First-principles data

Task: estimate the r²SCAN result for Cu4TiGeS6 [No. 8].
Answer: formation enthalpy -0.66 eV/atom

Q: What does GGA-PBEsol give for FeRuAl2 [P4/mmm]?
A: The formation enthalpy is -0.49 eV/atom.

Q: What does GGA-PBEsol give for Sc4Mn4Si3Ge [No. 6]?
A: The formation enthalpy is -0.62 eV/atom.

Task: estimate the HSE06 result for Ti2Si [No. 129].
Answer: formation enthalpy -0.66 eV/atom

Task: estimate the MACE-MPA-0 (machine-learned potential) result for Pd2B [No. 58].
Answer: formation enthalpy -0.27 eV/atom

Task: estimate the r²SCAN result for Fe3AlSiGe [P4/mmm] (1 + 1 superlattice).
Answer: formation enthalpy -0.08 eV/atom

Task: estimate the PET-MAD-S 1.6 (machine-learned potential) result for LiPd2 [No. 227].
Answer: formation enthalpy -0.22 eV/atom

Task: estimate the OFR2 result for BaCaAu6Ga2 [No. 99] (2 + 2 superlattice) (remark: doubtful: it includes the strain energy of another functional's geometry).
Answer: formation enthalpy -0.53 eV/atom